Computed values

the gas-phase ion-pair formation e⁻ + Si(NMe2)(OEt) → Si(NMe2)⁺ + OEt⁻ + e⁻ by PBE0-D3(BJ)//ωB97X-D3(BJ) (remark: not checked against measurements) -> thermochemical threshold E_th(0 K) 9.38 eV
the gas-phase ion-pair formation e⁻ + SiF2(NMe2) → SiF(NMe2)⁺ + F⁻ + e⁻ by ωB97M-V//ωB97X-D3(BJ) (remark: not checked against measurements) -> thermochemical threshold E_th(0 K) 9.93 eV
gas-phase dissociative ionization e⁻ + n-C3F7 → C2F5⁺ + CF2 + 2 e⁻, parent molecule: heptafluoropropyl radical by B2GP-PLYP-D3(BJ)//ωB97X-D3(BJ) (remark: not checked against measurements) -> thermochemical threshold E_th(0 K) 11.58 eV
reaction GaBr₂(g) + e⁻ → GaBr⁺(g) + Br(g) + 2e⁻ by PBE0-D3(BJ)//ωB97X-D3(BJ) (remark: not checked against measurements) -> thermochemical threshold E_th(0 K) 11.18 eV
the gas-phase ion-pair formation e⁻ + EtCOOH → CH3CH2CO⁺ + OH⁻ + e⁻, parent molecule: propionic acid by ωB97M-V//ωB97X-D3(BJ) (remark: not checked against measurements) -> thermochemical threshold E_th(0 K) 9.68 eV
electron-impact dissociative attachment of SnClI₃ gas forming SnI₃ and Cl⁻ by r2SCAN-D4//ωB97X-D3(BJ) (remark: not checked against measurements) -> thermochemical threshold E_th(0 K) -0.28 eV
gas-phase dissociative electron attachment e⁻ + Hdmamp → CH3C(CH2)(CH3)OH⁻ + NMe2, parent molecule: 1-dimethylamino-2-methyl-2-propanol by r2SCAN-D4//ωB97X-D3(BJ) (remark: not checked against measurements) -> thermochemical threshold E_th(0 K) 2.49 eV
electron-impact fragmentation of SiH₃O gas into the cation SiH₃⁺ and the atomic anion O⁻, parent molecule: siloxy radical by CCSD(T)//ωB97X-D3(BJ) (remark: not checked against measurements) -> thermochemical threshold E_th(0 K) 11.21 eV
reaction CF₃CF₂CHF₂(g) + e⁻ → CHF₂CFCF₃⁺(g) + F(g) + 2e⁻, parent molecule: 1,1,1,2,2,3,3-heptafluoropropane by r2SCAN-D4//ωB97X-D3(BJ) -> thermochemical threshold E_th(0 K) 14.59 eV
the gas-phase dissociative electron attachment e⁻ + SnHF → SnF + H⁻ by B2GP-PLYP-D3(BJ)//ωB97X-D3(BJ) (remark: not checked against measurements) -> thermochemical threshold E_th(0 K) 1.95 eV
gas-phase dissociative ionization e⁻ + GaMe3(C2H4) → GaMe2(C2H4) + CH3⁺ + 2 e⁻ by PBE0-D3(BJ)//ωB97X-D3(BJ) (remark: not checked against measurements) -> thermochemical threshold E_th(0 K) 12.51 eV
gas-phase ion-pair formation e⁻ + iPrOH → OiPr⁺ (rearranged) + H⁻ + e⁻, parent molecule: isopropanol by ωB97M-V//ωB97X-D3(BJ) (remark: not checked against measurements) -> thermochemical threshold E_th(0 K) 9.22 eV
NH₂⁻ + GeCl(NH₂) fragmentation channel in DEA to gaseous GeCl(NH₂)₂ by ωB97M-V//ωB97X-D3(BJ) (remark: not checked against measurements) -> thermochemical threshold E_th(0 K) 0.71 eV
gas-phase dissociative ionization e⁻ + dmbd → CH3C(CH2)C(CH)CH3 + H⁺ + 2 e⁻, parent molecule: 2,3-dimethyl-1,3-butadiene by ωB97M-V//ωB97X-D3(BJ) -> thermochemical threshold E_th(0 K) 18.22 eV
the gas-phase ion-pair formation e⁻ + SiMe3(OPh) → SiMe3⁺ + OPh⁻ + e⁻ by PBE0-D3(BJ)//ωB97X-D3(BJ) (remark: not checked against measurements) -> thermochemical threshold E_th(0 K) 8.17 eV
electron-impact fragmentation of HfClBr₃ gas into the cation HfBr₃⁺ and the atomic anion Cl⁻ by ωB97M-V//ωB97X-D3(BJ) (remark: not checked against measurements) -> thermochemical threshold E_th(0 K) 9.24 eV
gas-phase dissociative ionization e⁻ + Hthd → thd⁺ (rearranged) + H + 2 e⁻, parent molecule: 2,2,6,6-tetramethyl-3,5-heptanedione (enol), thd: the neutral radical of the 2,2,6,6-tetramethyl-3,5-heptanedionato ligand by ωB97M-V//ωB97X-D3(BJ) -> thermochemical threshold E_th(0 K) 10.20 eV
the gas-phase ion-pair formation e⁻ + SnH3F → SnH3⁺ + F⁻ + e⁻ by B2GP-PLYP-D3(BJ)//ωB97X-D3(BJ) (remark: not checked against measurements) -> thermochemical threshold E_th(0 K) 9.20 eV
F atom elimination from SiH₂F upon gas-phase electron capture to leave the SiH₂⁻ anion by CCSD(T)//ωB97X-D3(BJ) (remark: not checked against measurements) -> thermochemical threshold E_th(0 K) 4.30 eV
gas-phase dissociative ionization e⁻ + PtHMe3 → PtHMe2 + CH3⁺ + 2 e⁻ by B2GP-PLYP-D3(BJ)//ωB97X-D3(BJ) (remark: not checked against measurements) -> thermochemical threshold E_th(0 K) 11.65 eV
the gas-phase dissociative electron attachment e⁻ + ZrCl2I → ZrCl2⁻ + I by r2SCAN-D4//ωB97X-D3(BJ) (remark: not checked against measurements; includes a large, rough spin-orbit shift) -> thermochemical threshold E_th(0 K) 2.47 eV
gas-phase dissociative electron attachment e⁻ + n-C5H12 → nPr + C2H5⁻, parent molecule: pentane by B2GP-PLYP-D3(BJ)//ωB97X-D3(BJ) (remark: not checked against measurements) -> thermochemical threshold E_th(0 K) 3.94 eV
the gas-phase dissociative electron attachment e⁻ + AlH2(OSiH3) → AlH(OSiH3) + H⁻ by PBE0-D3(BJ)//ωB97X-D3(BJ) (remark: not checked against measurements) -> thermochemical threshold E_th(0 K) 2.79 eV
the gas-phase dissociative electron attachment e⁻ + Si(iBu)Cl2 → SiCl2 + iBu⁻ by PBE0-D3(BJ)//ωB97X-D3(BJ) (remark: not checked against measurements) -> thermochemical threshold E_th(0 K) 2.14 eV
gas-phase dissociative ionization e⁻ + AlMe2F → AlMeF + CH3⁺ + 2 e⁻ by B2GP-PLYP-D3(BJ)//ωB97X-D3(BJ) (remark: not checked against measurements) -> thermochemical threshold E_th(0 K) 13.26 eV
electron-impact dissociative attachment of RuClBr₃ gas forming RuClBr₂ and Br⁻ by CCSD(T)//ωB97X-D3(BJ) (remark: not checked against measurements; some of this molecule's thresholds have a large triples correction) -> thermochemical threshold E_th(0 K) -1.28 eV
electron-impact fragmentation of H₂NCH₂CH₂NH₂ gas into the cation NH₂CHCH₂NH₂⁺ and the atomic anion H⁻, parent molecule: ethylenediamine by ωB97M-V//ωB97X-D3(BJ) (remark: not checked against measurements) -> thermochemical threshold E_th(0 K) 8.42 eV
gas-phase ion-pair formation e⁻ + BMe3(AsH3) → BMe2(AsH3)⁺ + CH3⁻ + e⁻ by ωB97M-V//ωB97X-D3(BJ) (remark: not checked against measurements) -> thermochemical threshold E_th(0 K) 9.32 eV
gas-phase dissociative electron attachment e⁻ + GeMe2(CF3) → GeMe2 + CF3⁻ by B2GP-PLYP-D3(BJ)//ωB97X-D3(BJ) (remark: not checked against measurements; a structure keeps a stray imaginary mode) -> thermochemical threshold E_th(0 K) 0.46 eV
gas-phase ion-pair formation e⁻ + Sn(NHMe)4 → Sn(NHMe)3⁻ + NHMe⁺ (rearranged) + e⁻ by B2GP-PLYP-D3(BJ)//ωB97X-D3(BJ) (remark: not checked against measurements) -> thermochemical threshold E_th(0 K) 6.67 eV
gas-phase dissociative ionization e⁻ + SnMe3(dmp) → SnMe3 + dmp⁺ (rearranged) + 2 e⁻, dmp: 3-dimethylaminopropyl by PBE0-D3(BJ)//ωB97X-D3(BJ) (remark: not checked against measurements) -> thermochemical threshold E_th(0 K) 7.83 eV
electron-impact fragmentation of SiHFClI gas into the cation SiHFI⁺ and the atomic anion Cl⁻ by B2GP-PLYP-D3(BJ)//ωB97X-D3(BJ) (remark: not checked against measurements) -> thermochemical threshold E_th(0 K) 8.84 eV